La2RuIr3P4 in P-4m2 was studied in r2SCAN, where its 5d-projected local density of states at the Fermi level per eV per lanthanum atom equals 0.53, its 4f-projected local density of states at the Fermi level per eV per lanthanum atom equals 0.088, its 4d-projected local density of states at the Fermi level per eV per ruthenium atom equals 0.53, its 5d-projected local density of states at the Fermi level per eV per iridium atom equals 0.27 and its 3p-projected local density of states at the Fermi level per eV per phosphorus atom equals 0.21.
Within r2SCAN, NiIn2 in Fm-3m is found to have a 3d-projected local density of states at the Fermi level per eV per nickel atom of 0.44, a 5s-projected local density of states at the Fermi level per eV per indium atom of 0.054 and a 5p-projected local density of states at the Fermi level per eV per indium atom of 0.33.
Sr4In2Ga in R-3m was studied in r2SCAN, where its 4d-projected local density of states at the Fermi level per eV per strontium atom equals 0.32, its 5s-projected local density of states at the Fermi level per eV per indium atom equals 0.006, its 5p-projected local density of states at the Fermi level per eV per indium atom equals 0.85, its 4s-projected local density of states at the Fermi level per eV per gallium atom equals 0.042 and its 4p-projected local density of states at the Fermi level per eV per gallium atom equals 0.12.
Within r2SCAN, La4GaSi3 in Pmm2 is found to have a 5d-projected local density of states at the Fermi level per eV per lanthanum atom of 0.66, a 4f-projected local density of states at the Fermi level per eV per lanthanum atom of 0.069, a 4s-projected local density of states at the Fermi level per eV per gallium atom of 0.015, a 4p-projected local density of states at the Fermi level per eV per gallium atom of 0.26 and a 3p-projected local density of states at the Fermi level per eV per silicon atom of 0.16.
In3ZrSe6 in P2_1/m was studied in r2SCAN+rVV10, where its 5s-projected local density of states at the Fermi level per eV per indium atom equals 0.050, its 5p-projected local density of states at the Fermi level per eV per indium atom equals 0.057, its 4d-projected local density of states at the Fermi level per eV per zirconium atom equals 0.10 and its 4p-projected local density of states at the Fermi level per eV per selenium atom equals 0.29.
MgPd4Ga2Al in R-3m was studied in r2SCAN, where its 4d-projected local density of states at the Fermi level per eV per palladium atom equals 0.21, its 4s-projected local density of states at the Fermi level per eV per gallium atom equals 0.088, its 4p-projected local density of states at the Fermi level per eV per gallium atom equals 0.37 and its 3p-projected local density of states at the Fermi level per eV per aluminum atom equals 0.25.
VMnAlC in P-3m1 was studied in r2SCAN, where its 3d-projected local density of states at the Fermi level per eV per vanadium atom equals 1.02, its 3d-projected local density of states at the Fermi level per eV per manganese atom equals 0.54, its 3p-projected local density of states at the Fermi level per eV per aluminum atom equals 0.12 and its 2p-projected local density of states at the Fermi level per eV per carbon atom equals 0.042.
TaNi3 in P2_1/m was studied in r2SCAN, where its 5d-projected local density of states at the Fermi level per eV per tantalum atom equals 0.48 and its 3d-projected local density of states at the Fermi level per eV per nickel atom equals 0.31.
Within r2SCAN+rVV10, Au3Ge2Bi2 in C2/m is found to have a 5d-projected local density of states at the Fermi level per eV per gold atom of 0.10, a 4s-projected local density of states at the Fermi level per eV per germanium atom of 0.081, a 4p-projected local density of states at the Fermi level per eV per germanium atom of 0.37, a 6s-projected local density of states at the Fermi level per eV per bismuth atom of 0.017 and a 6p-projected local density of states at the Fermi level per eV per bismuth atom of 0.54.
V2RhPd3 in Pmm2 was studied in r2SCAN, where its 3d-projected local density of states at the Fermi level per eV per vanadium atom equals 1.27, its 4d-projected local density of states at the Fermi level per eV per rhodium atom equals 0.43 and its 4d-projected local density of states at the Fermi level per eV per palladium atom equals 0.30.
PdAu6In in Amm2 was studied in r2SCAN, where its 4d-projected local density of states at the Fermi level per eV per palladium atom equals 0.37, its 5d-projected local density of states at the Fermi level per eV per gold atom equals 0.10, its 5s-projected local density of states at the Fermi level per eV per indium atom equals 0.10 and its 5p-projected local density of states at the Fermi level per eV per indium atom equals 0.51.
Within r2SCAN, Ni6IrZn3 in P2_1/m is found to have a 3d-projected local density of states at the Fermi level per eV per nickel atom of 0.86, a 5d-projected local density of states at the Fermi level per eV per iridium atom of 1.20 and a 3d-projected local density of states at the Fermi level per eV per zinc atom of 0.010.
TaMnCo4 in F-43m was studied in r2SCAN, where its 5d-projected local density of states at the Fermi level per eV per tantalum atom equals 0.70, its 3d-projected local density of states at the Fermi level per eV per manganese atom equals 0.35 and its 3d-projected local density of states at the Fermi level per eV per cobalt atom equals 0.83.
HfCo6Zn5 in Cmmm was studied in r2SCAN, where its 5d-projected local density of states at the Fermi level per eV per hafnium atom equals 0.26, its 3d-projected local density of states at the Fermi level per eV per cobalt atom equals 0.83 and its 3d-projected local density of states at the Fermi level per eV per zinc atom equals 0.026.
Within r2SCAN, Hf2ZrS in Cmcm is found to have a 5d-projected local density of states at the Fermi level per eV per hafnium atom of 0.52, a 4d-projected local density of states at the Fermi level per eV per zirconium atom of 0.59 and a 3p-projected local density of states at the Fermi level per eV per sulfur atom of 0.034.
LiPaPt6 in P4/mmm was studied in r2SCAN, where its 6d-projected local density of states at the Fermi level per eV per protactinium atom equals 0.42, its 5f-projected local density of states at the Fermi level per eV per protactinium atom equals 0.29 and its 5d-projected local density of states at the Fermi level per eV per platinum atom equals 0.66.